Simulation summary

compound	space group	system	theory	energy of the cheapest swap of Cu and Sn [eV]
Cu2HgSnSe3S	Cm	elements: Cu and Sn	DFT-r2SCAN	1.41
Cu2CdSnS4	Pmn21	elements: Cu and Sn	DFT-r2SCAN	2.18